DFT results

Cd4S2Se3Zn [R3m] (biaxial ε∥ = -2%, (0001) plane) was studied in HSE06, where its lowest zone-center optical phonon frequency (negative if imaginary) equals 26.19 1/cm.
Within PBEsol, BaO8Sb2Zr [P-3m1] is found to have a volume per atom of 17.9 Å^3/atom.